At the r2SCAN on r2SCAN+rVV10 geometries level, a surface Hf atom (bonded to 5 O, and to F of the adsorbate; 1.1 Å below the adsorbate-free surface's top heavy atom) beside reacted F2 (split into 2 × F (on Hf)) on pristine (-111) facet of m-HfO$_{2}$ (coverage 0.76 per nm²) (remark: other products may be lower) shows a Bader charge of Hf (ground state) of 2.66 e and a Bader charge of Hf (with the core hole, counting its charge) of 2.81 e.